Q: What does WC give for AlInGaZr (space group Pmmm)?
A: The calculated band gap is 0.0 eV.

Q: What does vdW-DF3-opt1 give for LaZrPb (space group P4/nmm)?
A: The calculated band gap is 0.0 eV.